Computed values

Task: estimate the MS0 result for a neutral selenium antisite on the phosphorus site in SrLaPSe [R3m, #160] (28-atom simulation cell).
Answer: computed widest gap near the Fermi level 1.435 eV and computed gap between filled and empty levels 0.000 eV

Task: estimate the PBEsol result for lanthanum manganese selenide (LaMn4Se8) [R-3m, #166].
Answer: lattice constant a 7.034 Å and lattice constant c 20.13 Å

Q: What does r2SCAN give for a (100)-oriented surface of intermetallic Mo3IrPt2 [P2/m, #10] (thickness t = 4.9 Å)?
A: The work function is 5.16 eV.

Task: estimate the optB88-vdW result for a neutral vanadium-site vacancy (site 4 of 5) in intermetallic V11Fe [C2/m, #12] (24-atom simulation cell).
Answer: density of states within about 0.4 eV of the Fermi level 1.402 states/eV per atom

Task: estimate the PBEsol+D3(BJ) result for a (10-11)-oriented surface of intermetallic AuAg [P-3m1, #164] (thickness t = 9.6 Å).
Answer: work function 4.89 eV

Task: estimate the r2SCAN result for a neutral O vacancy (site 1 of 2) in RbCO2 [Pbam] (32-atom cell, from the pure elements).
Answer: formation energy 5.25 eV

Task: estimate the MACE-MPA-0 (machine-learned potential) result for Zn2SiO4 [I-42m, #121].
Answer: shear modulus (Hill average) 36.92 GPa, Young's modulus (Hill average) 98.59 GPa, elastic constant C11 135.4 GPa, elastic constant C12 78.35 GPa, elastic constant C13 86.65 GPa and elastic constant C33 123.7 GPa

Q: What does HSE06 give for B24C5As [P1] (close pair) (remark: doubtful: the cells may differ in a second way, such as a distortion that only some of them made, so their differences needn't come from the stated change)?
A: The computed widest gap near the Fermi level is 1.449 eV and the computed gap between filled and empty levels is 1.015 eV.

Task: estimate the HSE06 result for thallium substituting for cadmium in beryllium cadmium selenide (BeCd3Se4) [P-43m, #215] (sublattice concentration 1/12).
Answer: substitution energy 1.68 eV

Q: What does r2SCAN+D3(BJ)-ATM give for a substitutional molybdenum impurity in diamond-cubic Ge [Fd-3m, #227] (sublattice concentration 1/54)?
A: The net spin moment of the cell is 2 μB and the largest spin moment on one atom is 1.510 μB.

Q: What does r2SCAN give for intermetallic Ca2Bi3 [C2/m, #12]?
A: The computed band gap is 0.00 eV.

Q: What does r2SCAN+rVV10 give for barium strontium zirconium oxide (BaSrZr2O6) [Imm2, #44] (remark: doubtful: it includes the strain energy of another functional's geometry)?
A: The formation energy is -3.70 eV/atom.

Q: What does BLYP+D3(BJ) give for a neutral nitrogen antisite on the phosphorus site (site 2 of 2) in In3N2P [R3, #146] (24-atom simulation cell)?
A: The computed gap between filled and empty levels is 0.000 eV.

Task: estimate the PBEsol result for oxygen substituting for fluorine (4-fold site) in Tl5F3Br2 [C2/m, #12] (sublattice concentration 1/9).
Answer: net spin moment of the cell 1 μB and largest spin moment on one atom 0.260 μB

Task: estimate the PBEsol result for a (101)-oriented surface of Fe2Co4CGe2 [I4/mmm, #139] (thickness t = 4.1 Å).
Answer: work function 4.70 eV

Q: What does PBEsol give for intermetallic Zr2NbPt9 [P4/mmm, #123] (remark: doubtful: the average over energy may be far from the value at the Fermi level itself, and can even change the other way)?
A: The density of states within about 0.4 eV of the Fermi level is 0.678 states/eV per atom.

Q: What does v2-sregTM give for a neutral indium-site vacancy (next to 4 As) in In3Al3N2As4 [P3m1, #156] (36-atom simulation cell)?
A: The density of states within about 0.4 eV of the Fermi level is 0.227 states/eV per atom.

Q: What does PBEsol+D3(BJ) give for a neutral O vacancy (site 3 of 4) in SiP2O7 [P21/c] (40-atom cell, from the pure elements) (remark: doubtful: it includes the strain energy of another functional's geometry)?
A: The formation energy is 4.67 eV.

Q: What does MS0 give for calcium substituting for strontium in strontium nickel antimonide (Sr3Ni4Sb4) [I-42m, #121] (sublattice concentration 1/9) (remark: doubtful: it includes the strain energy of another functional's geometry)?
A: The substitution energy is -0.04 eV.

Q: What does HSE06 give for a (11-20)-oriented surface of InAl3P2As2 [R3m, #160] (thickness t = 8.0 Å)?
A: The electron affinity is 3.97 eV.

Q: What does HSE06+D3(BJ) give for a neutral gallium-site vacancy (site 6 of 7) in Ga7AlTe4Se4 [P3m1, #156] (48-atom cell, chemical potentials of the pure elements) (remark: doubtful: it includes the strain energy of another functional's geometry)?
A: The formation energy is 2.19 eV.

Task: estimate the r2SCAN result for a (100)-oriented surface of MgZn2S2Se [Imm2, #44] (thickness t = 5.8 Å).
Answer: surface energy 0.55 J/m2

Q: What does r2SCAN give for intermetallic BaSr2Ca3 [P4/mmm, #123]?
A: The density of states within about 0.4 eV of the Fermi level is 1.410 states/eV per atom.

Q: What does rMS-RPBEl give for a (100) film of SrRhZn (about 9 Å thick (on the ordered crystal's own axes), with Cu for the outermost Rh) (remark: doubtful)?
A: The density of states within about 0.2 eV of the Fermi level is 0.620 states/eV per atom.

Q: What does r2SCAN give for Lu4NO3 [Pm-3m, #221]?
A: The volume is 12.8 Å³/atom.

Q: What does PBEsol give for a (11-20)-oriented surface of BeCd4SSe4 [R3m, #160] (thickness t = 8.2 Å)?
A: The surface energy is 0.27 J/m2.

Q: What does TM give for a 2D sheet of Sb2STe2 [R-3m, #166] (1-layer-thick film)?
A: The hole mass (harmonic mean over directions) is 0.246 m_e.

Q: What does PET-MAD-S 1.6 (machine-learned potential) give for neutral interstitial copper in TaWSSe3 [P-3m1, #164] (36-atom cell, chemical potentials of the pure elements) (remark: doubtful: it includes the strain energy of another functional's geometry)?
A: The formation energy is 0.49 eV.

Q: What does AM05 give for calcium substituting for copper in copper mercury tin telluride (Cu2HgSnTe4) [I-42m, #121] (sublattice concentration 1/8) (remark: doubtful: it includes the strain energy of another functional's geometry)?
A: The substitution energy is -2.23 eV.

Task: estimate the HSE06 result for the (100) surface of HfTiNiSi2 [I-4m2] (5.7 Å film).
Answer: work function 4.19 eV

Q: What does PBEsol give for strontium palladium silicide (SrPd4Si4) [I4/m, #87]?
A: The volume is 17.5 Å³/atom.

Task: estimate the HSEsol result for scandium substituting for aluminum in C11b Cr2Al (sublattice concentration 1/9).
Answer: density of states within about 0.4 eV of the Fermi level 0.472 states/eV per atom